{"formula": "amorphous SiO2 with 4.1 OH per nm²", "case": "reaction O-H* + MoO2Cl2 → O-MoO2Cl* + HCl at a full inhibitor layer of 1,3-dimethylimidazol-2-ylidene (bound by IMe + H* → C5H9N2*; 0.7 per nm²), 1.45 nm² cell", "xc": "r2SCAN+rVV10", "remark": "one patch of a glass that a learned potential made; the slab has a lower form", "reacting H-Cl distance at the transition state [Å]": 1.46, "reacting Mo-O distance at the transition state (shorter of two) [Å]": 1.99, "reacting Mo-O distance at the transition state (longer of two) [Å]": 2.46, "reacting O-H distance at the transition state [Å]": 1.31, "reacting Mo-Cl distance at the transition state [Å]": 3.13}